* PtC$_{4}$O$_{2}$N$_{2}$H$_{10}$Cl$_{2}$ in P$\bar{1}$, #2: r2SCAN+rVV10 magnetization M 0.00 Bohr magnetons per atom
* LiAlTe2 in I-42d: r2SCAN meta-GGA volume 30.2 Å³ per atom
* HgZnSe$_{2}$ in R3m, #160: HSE06 hybrid DFT calculated minimum direct band gap 0.76 eV
* PtSi$_{2}$ in Fm$\bar{3}$m, #225: r2SCAN meta-GGA formation energy -0.43 eV per atom